Computed values

| Crystal | Space group | System | Theory | Relative volume change [%] |
|---|---|---|---|---|
| CaZrAg2Pb2 | P-62m | at 2 GPa | GGA-PBE | -2.967 |
| ZrSi3C2Ge2 | R3m | at 16 GPa | GGA-PBEsol | -10.11 |
| Ga2 La1 O6 Y1 | #123 | at 6 GPa | GGA-PBEsol | -2.809 |
| wurtzite BP | P63mc | at 10 GPa | LDA | -5.032 |
| TaNb3N4 | R-3m | at 7.5 GPa | r²SCAN | -2.166 |
| Al1 N3 Sc1 Y1 | #107 | at 3 GPa | GGA-PBE | -1.731 |
| ordered Cs0.5K0.5GeCl3 | #123 | at 6 GPa | GGA-PBEsol | -13.20 |